Computed values

r²SCAN+rVV10 gives Si(OMe)4 adsorbed on hydroxylated α-Al2O3(0001), with 15.3 bridging OH per nm² (coverage 0.73 per nm², intact) (remark: not checked against measurements) an adsorption energy E_ads (negative = exothermic) of -0.86 eV.

RPBE predicts that N2 on W(110) bearing a (2×1) half layer of O at threefold sites (adsorbed as the whole molecule, 0.88 per square nanometre) (remark: not checked against measurements) has an adsorption energy E_ads (negative = exothermic) of 0.10 eV.

RPBE//rev-vdW-DF2 gives adsorbed CO on Ru(0001) with preadsorbed Cl at 5.9 atoms/nm² (simulation cell of 1.02 nm² in the surface plane) (remark: the same calculation in rev-vdW-DF2 missed its lab check on clean surfaces) an E_ads (negative if bound) of -1.50 eV and a weakening of adsorption relative to the clean surface (positive if weaker) of 0.15 eV.

ωB97M-V//r²SCAN+rVV10 predicts that HfCl4 adsorbed on α-cristobalite SiO2(101) with 4.9 Si-CH3 per nm² (coverage 0.61 per nm², intact) (remark: not checked against measurements) has an adsorption energy E_ads (negative = exothermic) of -0.36 eV.

r²SCAN+rVV10 gives TiCl4 adsorbed on GaN(0001) with 3/4 ML Cl (three Cl per four top Ga atoms) (adsorbed as the whole molecule, 0.95 per square nanometre) (remark: not checked against measurements; the slab has an unscreened polarization field) an adsorption energy E_ads (negative = exothermic) of -0.37 eV.

ωB97M-V//r²SCAN+rVV10 gives aniline adsorbed on Si(111), with one CH3 on each top Si atom (adsorbed as the whole molecule, 0.87 per square nanometre) (remark: not checked against measurements) an adsorption energy E_ads (negative = exothermic) of -0.48 eV.

r²SCAN+rVV10//rev-vdW-DF2 predicts that CH3Br adsorbed on Mo(110) (remark: the same calculation in rev-vdW-DF2 missed its lab check) has an E_ads (negative if bound) of -1.03 eV and a formation energy E_f with respect to gaseous CH4, HBr and H2 of -0.18 eV.

r²SCAN+rVV10 gives acetylacetone (enol) adsorbed on fluorinated monoclinic HfO2(-111), with 18.3 F per nm² (coverage 0.76 per nm², intact) (remark: not checked against measurements; the surface is metastable, as it has a lower form; a bond of the surface opens) an adsorption energy E_ads (negative = exothermic) of -1.54 eV.

RPBE-D3//r²SCAN+rVV10 gives C2H6 on pristine cubic (bixbyite) In2O3(111) (adsorbed as the whole molecule, 0.56 per square nanometre) an adsorption energy E_ads (negative = exothermic) of -0.30 eV.

rev-vdW-DF2//r²SCAN+rVV10 gives Pt(MeCp)Me3 adsorbed on fluorinated wurtzite ZnO(10-10), with 11.9 F per nm² (coverage 0.75 per nm², intact) (remark: not checked against measurements; the surface is metastable, as it has a lower form; a bond of the surface opens) an adsorption energy E_ads (negative = exothermic) of -0.82 eV.

r²SCAN+rVV10//rev-vdW-DF2 predicts that the MoOCl3 adsorbate on a Mo/Si-terminated (110) slab of tetragonal MoSi2 (remark: the same calculation in rev-vdW-DF2 missed its lab check) has an E_ads (negative if bound) of -4.69 eV and a formation energy w.r.t. Mo(s) + HCl(g) + H2O(g) + H2(g) of -5.16 eV.

RPBE//rev-vdW-DF2 predicts that Al(dmap)I2 adsorbed on Al-terminated θ-CuAl2(001) (dmap: 1-dimethylamino-2-propoxide) (remark: the same calculation in rev-vdW-DF2 missed its lab check; some starts fell apart, so it may be short-lived) has an E_ads (negative if bound) of -0.63 eV and a formation energy (against Al(s), CH4(g), H2O(g), NH3(g), HI(g) and H2(g)) of 1.75 eV.

optB88-vdW//rev-vdW-DF2 predicts that tmeda adsorbed on Ni(111) (tmeda: tetramethylethylenediamine) (remark: the same calculation in rev-vdW-DF2 missed its lab check) has an E_ads (negative if bound) of -1.74 eV and a formation energy E_f with respect to gaseous CH4, NH3 and H2 of 3.97 eV.

r²SCAN+rVV10 gives atomic Cl adsorbed on bare Ge(111), with adatoms and rest atoms (2×2) (surface concentration 0.60E14 cm-2) (remark: this method missed its lab check; the gap nearly closes, so it's sensitive to the cell and method) an adsorption energy E_ads (negative = exothermic) of -3.39 eV and an adsorption energy relative to ½ Cl2 of -2.08 eV.

ωB97M-V//r²SCAN+rVV10 predicts that HCl adsorbed on bare GaSb(110) (coverage 0.63 per nm², intact) (remark: the same calculation in r2SCAN+rVV10 missed its lab check) has an adsorption energy E_ads (negative = exothermic) of -0.41 eV.

rev-vdW-DF2 predicts that Si(OEt)4 adsorbed on Ir(111), with a quarter layer of O in fcc hollows (2×2) (coverage 0.98 per nm², intact) (remark: not checked against measurements; at best metastable, as a reacted form is lower in r2SCAN+rVV10) has an adsorption energy E_ads (negative = exothermic) of -1.20 eV.

ωB97M-V//r²SCAN+rVV10 predicts that SiMe3(NHSiMe3) adsorbed on 4H-SiC(0001), with one OH on each top Si atom (adsorbed as the whole molecule, 0.56 per square nanometre) (remark: not checked against measurements; an idealized termination) has an adsorption energy E_ads (negative = exothermic) of -0.63 eV.

ωB97M-V//r²SCAN+rVV10 gives pyridine adsorbed on Si0.5Ge0.5(100)-(2×1), with one H on each dimer atom (coverage 0.82 per nm², intact) (remark: not checked against measurements; one random arrangement of the alloy) an adsorption energy E_ads (negative = exothermic) of -0.38 eV.

r²SCAN+rVV10//rev-vdW-DF2 gives SiI3N(CH3)2 adsorbate on the silicon-terminated (112) face of tetragonal-phase WSi2 (remark: the same calculation in rev-vdW-DF2 missed its lab check) an E_ads (negative if bound) of -1.25 eV and a ΔE_form against gas-phase CH4, NH3, SiH4, HI and H2 of -1.78 eV.

ωB97M-V//r²SCAN+rVV10 gives CH2F2 on hydroxylated anatase TiO2(001) with 4.7 terminal OH per nm² (adsorbed as the whole molecule, 0.78 per square nanometre) (remark: not checked against measurements; the real surface's reconstruction is left out) an adsorption energy E_ads (negative = exothermic) of -0.39 eV.

RPBE//rev-vdW-DF2 predicts that CH3NCCH2/NiAl(110) with mixed Al/Ni termination (remark: the same calculation in rev-vdW-DF2 missed its lab check) has an E_ads (negative if bound) of -0.70 eV and a formation energy E_f with respect to gaseous CH4, NH3 and H2 of 4.67 eV.

RPA+rSE@PBEsol//r²SCAN+rVV10 predicts that NH3 adsorbed on hydroxylated hexagonal La2O3(0001), with 10.0 OH per nm² (coverage 0.83 per nm², intact) (remark: not checked against measurements; one of several forms of this termination; the surface is metastable, as it has a lower form; a bond of the surface opens) has an adsorption energy E_ads (negative = exothermic) of -0.66 eV.

RPBE predicts that atomic Cl adsorbed on bare TiN(111), ending in Ti (surface concentration 1.08E14 cm-2) (remark: the same calculation in r2SCAN+rVV10 missed its lab check; the slab's magnetism is unchecked) has an adsorption energy E_ads (negative = exothermic) of -4.75 eV and an adsorption energy relative to ½ Cl2 of -3.46 eV.

RPBE//rev-vdW-DF2 predicts that C2H2 adsorbed on Si-terminated PtSi(011) (axes b < a < c) (remark: the same calculation in rev-vdW-DF2 missed its lab check) has an E_ads (negative if bound) of -1.87 eV and an E_form using CH4 gas and H2 gas as references of 2.67 eV.